Compound & Space group & System & Method & Remark & Result \\
\hline
epsilon-TiO & - & Nb-on-Ti substitution (3-fold site), substituted fraction x = 1/18 & DFT-r2SCAN & - & length of lattice vector a 4.994 Å; cell parameter along the c axis 2.869 Å; mean distance between the dopant and its 3 nearest neighbours 2.021 Å; ΔV_atom/V_atom 0.708 % \\
AlSb & P42/mnm & (100) surface, 18.7 Å film & BLYP & doubtful: it includes the strain energy of another functional's geometry & γ_surf 0.5 J/m^2 \\
Ta₅Ti & P2₁/m & W-on-Ti substitution, substituted fraction x = 1/4 & DFT-r2SCAN & - & N(E) within ~0.4 eV of EF 1.303 states/eV per atom \\
NiIrCa₂O₆ & C2/m & Pt-on-Ir substitution, substituted fraction x = 1/4 & DFT-r2SCAN & doubtful & ΔE_sub 1.7 eV \\